Calculations on CrPd9Au2 [P4/mmm] with AM05 (remark: not the ground state) yield an electronic DOS in a window of about ±0.4 eV centered on the Fermi energy of 1.274 states/eV per atom, a spin polarization ratio near the Fermi energy of 21.99 % and a largest on-site spin moment of 2.957 μB.
With r²SCAN-L, we obtain for a neutral O interstitial in Zr8NO3 [C2/m] (36-atom cell) an electronic DOS in a window of about ±0.4 eV centered on the Fermi energy of 0.433 states/eV per atom.
Calculations on Rh2NiAl3 [P4/mmm] with HSE12s yield an electronic DOS in a window of about ±0.4 eV centered on the Fermi energy of 0.273 states/eV per atom.
Calculations on La substituting for Ba (next to 4 Ag and 3 Cu) in Ba2AgCu [Pmc21] (1 in 16) with BEEF-vdW yield an electronic DOS in a window of about ±0.4 eV centered on the Fermi energy of 0.766 states/eV per atom.
With LDA, we obtain for ordered Zr0.5Ti0.5VN2 [R3m] an electronic DOS in a window of about ±0.4 eV centered on the Fermi energy of 0.625 states/eV per atom.
With PBEsol, we obtain for Sc4Pd2AgIn [R-3m] an electronic DOS in a window of about ±0.4 eV centered on the Fermi energy of 0.816 states/eV per atom.
With r2SCAN, we obtain for a neutral Ag-on-Au antisite in AuAg2Sn [P4/mmm] (calculated in a cell of 32 atoms) an electronic DOS in a window of about ±0.4 eV centered on the Fermi energy of 0.291 states/eV per atom.
Calculations on Co substituting for Zn (12-fold site) in Hf3Zn3N [Fd-3m] (1 in 12) with PBEsol yield an electronic DOS in a window of about ±0.4 eV centered on the Fermi energy of 0.578 states/eV per atom.
With LDA, we obtain for a substitutional Au impurity at the Cr site in L12 CrPt3 (Au doping level: 25%) an electronic DOS in a window of about ±0.4 eV centered on the Fermi energy of 1.157 states/eV per atom, a spin polarization ratio near the Fermi energy of 46.06 %, a net magnetic moment of the simulation cell (spin only) of 7.273 μB and a largest on-site spin moment of 2.845 μB.
With HSEsol, we obtain for a substitutional Ge impurity at the Al site in L12 titanium trialuminide (substitution level 1/24) an electronic DOS in a window of about ±0.4 eV centered on the Fermi energy of 0.444 states/eV per atom.
Calculations on Sc6SeS5 [C2/m] with HSE06 yield an electronic DOS in a window of about ±0.4 eV centered on the Fermi energy of 0.405 states/eV per atom.
With r2SCAN, we obtain for a neutral vacancy on the Au sublattice (9-fold site) in SrAu6Ga2 [C2/m] (calculated in a cell of 36 atoms) an electronic DOS in a window of about ±0.4 eV centered on the Fermi energy of 0.321 states/eV per atom.